First-principles data

Task: estimate the DFT-r2SCAN result for Ac2Cs3LaO6 in C2/m.
Answer: electron density of states mass 1.2 m_e, effective density of conduction states at 300 K 3.4e+19 per cm³, distance to the next conduction band 0.78 eV, hole mass 1.2 m_e, hole density of states mass 3.9 m_e and effective density of valence states at 300 K 1.9e+20 per cm³